We ran r2SCAN on HSE06 geometries on interstitial Fe in zinc-blende GaAs (F-43m) (charge +1, spin 3/2, about C3v symmetry, nucleus: As with 4 Ga at 2.47 to 2.53 Å and 1 Fe at 2.78 Å, 2.78 Å from the atom with the most spin, mean of 3 alike) and found that its quadrupole coupling constant e²qQ/h of ⁷⁵As is 22.2 MHz and its atomic spin population (Voronoi partitioning) is 0.020 electrons.